Computed values

zirconium carbosulfide MAX phase, C-site P (P_C), substitution level 1/8 by r2SCAN => ΔE_sub 0.34 eV
BiSb3Se3Te3 [Cm], Cl substituting for Se (next to 6 Sb), 1 in 9 by SevenNet-l3i5+D3(BJ) (machine-learned potential) => ΔE_sub -0.55 eV
CaBe2Ge2 [Cmme], Ge-site In (In_Ge) (5-fold site), substitution level 1/12 by PBE+D3(BJ) (remark: doubtful: it includes the strain energy of another functional's geometry) => ΔE_sub 1.24 eV
In4GaAs2Sb3 [Cm], In-site Pb (Pb_In) (site 3 of 4), substitution level 1/12 by AM05 (remark: doubtful: it includes the strain energy of another functional's geometry) => ΔE_sub 0.74 eV
calcite-type AlBO3 [R-3c], Ge substituting for B, 1 in 8 by PBEsol (remark: doubtful: it includes the strain energy of another functional's geometry) => ΔE_sub 5.89 eV
germanium phosphide, P-site Si (Si_P) (site 1 of 3) in a sheet, substitution level 1/18 by LDA (remark: doubtful) => ΔE_sub 1.55 eV
MoSSe [P-6m2], Mo-site Al (Al_Mo) (next to 6 S), substitution level 1/8 by optB88-vdW (remark: doubtful: it includes the strain energy of another functional's geometry) => ΔE_sub 2.59 eV
HfTi3N4 [R-3m], Ti-site W (W_Ti) (site 2 of 2), substitution level 1/12 by PBE => ΔE_sub 3.41 eV